DFT results

Compound	Space group	System	Functional	Remark	Result
TiSi2	Fddd	W on Ti's site at the stacking fault on (001), with a shift of 1/4[110], axes b < a < c	r²SCAN	not checked against measurements	segregation energy (on the site nearest the fault plane, negative if bound) -0.090 eV
amorphous In-Zn oxide (In:Zn = 5:1)	-	O atom (bonded to 3 In; 2.97 Å from the defect) at an O vacancy holding one H (charge +1; as H on metal; the missing O was bonded to 3 In; nearest metals In at 2.1 Å, In at 2.3 Å, In at 2.5 Å, In at 3.1 Å and In at 3.2 Å)	r²SCAN	such values missed their lab check; a learned potential made the glass	quadrupole coupling C_Q of ¹⁷O 4.26 MHz; field-gradient asymmetry η 0.82
amorphous In-Ga-Zn-O (In:Ga:Zn = 2:1:2)	-	Ga atom (bonded to 5 O; 3.86 Å from the defect) at interstitial H (charge -1; as a hydroxyl; nearest metals Zn at 2.3 Å, In at 2.5 Å, Zn at 2.5 Å, In at 2.6 Å and Ga at 2.7 Å)	r²SCAN	such values missed their lab check; a learned potential made the glass; it may ionize in a larger cell; metals trap two of the electrons, and in HSE06 such forms are almost never as stable as charge +1; includes a lasting rearrangement of the glass	quadrupole coupling C_Q of ⁷¹Ga -20.2 MHz; field-gradient asymmetry η 0.84
cleavage of the GeCl₃–NSi₂H₆ bond in gas-phase GeCl₃(NSi₂H₆)	-	-	PBE0-D3(BJ)//ωB97X-D3(BJ)	not checked against measurements	bond dissociation energy at 0 K 3.68 eV
electron-impact ion-pair formation from gas-phase IrF₂(NH₂) producing IrF₂⁻ and NH₂⁺	-	-	ωB97M-V//ωB97X-D3(BJ)	not checked against measurements	thermochemical threshold energy at 0 K 11.06 eV
c-In₂O₃	-	O vacancy complexed with H in an interstitial position, charge +1, C1 symmetry, local vibrational mode: the highest of 3	HSE06 at r2SCAN's lattice	the H fills the vacancy	harmonic wavenumber 1079 cm-1
F⁻-induced Nb–O bond scission in the Nb₂O₅ model cluster NbO(OH)₂-ONbO(OH)₂ in water	-	3 further explicit waters, etchant at 1 mol/L, a path on which the metal first binds the new group	PBE0-D3(BJ)/SMD//B3LYP-D4	this method missed its lab check; includes the metal's uptake of water; the metal may hold too few waters; forms with a further bridge, which can be much lower, were left out	Gibbs energy of the reactant complex relative to the separated reactants (25 °C) -4.3 kJ/mol; Gibbs energy of the first transition state relative to the separated reactants (Nb-F forms, 25 °C) 11.6 kJ/mol; Gibbs energy of the intermediate relative to the separated reactants (with the bond whole and a new group other than water on the metal, 25 °C) -29.0 kJ/mol; Gibbs energy of the second transition state relative to the separated reactants (Nb-O breaks, 25 °C) 13.4 kJ/mol; Gibbs energy of the product complex relative to the separated reactants (25 °C) -5.8 kJ/mol
an extra Sr atom in amorphous SiO2	-	charge 0, mean over cells' lowest sites	r²SCAN	a learned potential made the glass	Bader charge of Sr 1.68 e; net spin moment 0 μB
c-Si	-	Sb–vacancy pair (E center), net spin 0 μB at charge +1 and 1 μB at charge 0	DD-r2SCAN	the spin is unsure; other motions may carry the capture; such barriers missed their lab check, and real ones can be far lower	Marcus capture barrier (electron capture at charge +1) 1.92 eV
zinc-blende ZnSe	F-43m	C on Zn's site	HSE06	-	emission width at 300 K (hole capture at charge 0) 0.48 eV
OH-terminated α-cristobalite SiO₂(101) bearing 4.9 single Si–OH groups per square nanometer	-	Si atom (in SiH3; bonded to 3 H, and to O of the surface) of the adsorbed product of the step O-H* + Si2H6 → O-SiH3* + SiH4, coverage 0.61 per nm²	HSE06 ΔSCF on r2SCAN+rVV10 geometries	its lab check passed, but had no case like this; the product may have lower forms	core-level Si 2p3/2 binding energy (from the vacuum level of the adsorbate-free surface, calibrated to one measured line) 107.42 eV; core-level Si 2p3/2 binding-energy shift (relative to the substrate's own line) -1.27 eV
O-vacancy defect near the interface of an amorphous HfO₂ film on amorphous SiO₂	-	2.7 Å into the amorphous HfO2 from interface 1, at a site bonded to 3 Hf	r²SCAN	one site in one model; the glass itself may hold the carrier; not converged with the cell's size; the same calculation in HSE06 missed its lab check	transition level above valence band of amorphous HfO2 (+1/0) 3.61 eV
magnesium and tantalum co-doped zinc blende GaN, 33.3 at.% Mg and 16.7 at.% Ta on the cation sublattice	-	stress-free, one quasi-random Ga24Mg16Ta8N48 cell	r2SCAN+rVV10	-	volume per cation site 24.63 Å³
ordered Ge₀.₂₅Si₀.₇₅	P4̄m2	H replacing Ge, an ordered alloy	DD-RSH-CAM	may be too deep; this method missed its lab check on levels	zero phonon line (hole capture at charge -1) 0.56 eV; relaxation energy (hole capture at charge -1) 0.24 eV; mean phonon energy (hole capture at charge -1) 26 meV; lower bound on the Huang Rhys factor (hole capture at charge -1) 8.9; classical barrier to nonradiative capture (hole capture at charge -1) 0.11 eV; emission peak if radiative (hole capture at charge -1) 0.32 eV
AlH₃(N(CH₃)₃)* → AlH₂(N(CH₃)₃)* + H* on Al/Co-terminated CoAl(110)	-	-	r2SCAN+rVV10//rev-vdW-DF2	this method puts whole depositions too far uphill; the slab's lower magnetic state isn't used	reaction energy (each species adsorbed separately) -0.28 eV
gas-phase dissociative ionization e⁻ + HfCl2(OEt) → HfCl(OEt) + Cl⁺ + 2 e⁻	-	-	PBE0-D3(BJ)//ωB97X-D3(BJ)	not checked against measurements; the spin-orbit correction may lower a closed shell slightly too much	thermochemical threshold energy at 0 K 18.25 eV
[Ce(NH₃)(OH)(H₂O)₇]³⁺ complex in water	-	capped square antiprismatic, singlet	ωB97M-V/SMD//B3LYP-D4 with no outer waters	-	Wiberg bond order from Ce to ammonia 0.47; Wiberg bond order from Ce to hydroxide 1.37; lowest Wiberg bond order from Ce to water 0.33; highest Wiberg bond order from Ce to water 0.38
the gas-phase reaction BiH2(NEt2) → BiH + HNEt2	-	-	transition-state theory on r2SCAN-D4//PBE0-D3(BJ)	not checked against measurements; the products need a change of spin	log10 of the high-pressure rate constant in s⁻¹ (200 °C) -0.2; log10 of the high-pressure rate constant in s⁻¹ (300 °C) 2.2; log10 of the high-pressure rate constant in s⁻¹ (400 °C) 3.8
gaseous InI	-	name: indium monoiodide	ωB97M-V//ωB97X-D3(BJ)	not checked against measurements; the ion may have a lower form	adiabatic ionization energy 8.75 eV
amorphous In-Ga-Zn-O (In:Ga:Zn = 1:4:1)	-	O atom (bonded to 2 In and 2 Ga; to 1 In and 2 Ga without the defect; 2.44 Å from the defect) at interstitial H (charge -1; as H on metal; nearest metals Ga at 1.6 Å, Ga at 2.2 Å, Ga at 3.2 Å, Ga at 3.3 Å and In at 3.4 Å)	HSE06 on r2SCAN geometries	such values missed their lab check; a learned potential made the glass; usually not the lowest form at this charge; includes a lasting rearrangement of the glass	quadrupole coupling C_Q of ¹⁷O 3.25 MHz
AlSb	F-43m	interstitial Ni, neutral	r²SCAN	-	on-site force constant of Ni (softest direction) 1.3 eV/Å²; on-site force constant of Ni (intermediate direction) 3.9 eV/Å²; on-site force constant of Ni (stiffest direction) 3.9 eV/Å²
HfO₂/Si(001) interface	-	O atom (bonded to 1 H at 0.96 Å and 3 Hf at 2.13 to 2.64 Å; bonded to the added H; 2.9 Å into the amorphous HfO2 from the interface) at interstitial H (charge +1; 2.2 Å into the amorphous HfO2 from the interface) in a stack	r2SCAN ΔSCF on HSE06 geometries	atoms' shifts narrowly missed their lab check; one small model of the interface	core-level O 1s binding-energy shift (relative to the same atom without the defect) 2.51 eV
aqueous-phase reaction Ge(GeH₃)(SiH₃)(OH)-GeH₃ + F⁻ (Ge–Ge cleavage, SiGe cluster model)	-	3 further explicit waters, etchant at 1 mol/L, direct path with no adduct	LC-ωPBE-D3(BJ)/SMD//B3LYP-D4	this method missed its lab check; ωB97M-V's barriers for Ge and SiGe are far above those from measured etch rates	Gibbs energy barrier at 25 °C (largest rise from the reactants or any minimum reached first) 146.1 kJ/mol; log10 of the Eyring rate per bond in s⁻¹ (25 °C, 1 mol/L of etchant) -12.8
W	Im-3m	in shear on (123) along [11-1], other stresses relaxed	PBEsol	-	true shear stress (at 21% shear strain) 21.0 GPa; true shear stress (at 24.5% shear strain) 20.7 GPa; true shear stress (at 28% shear strain) 16.2 GPa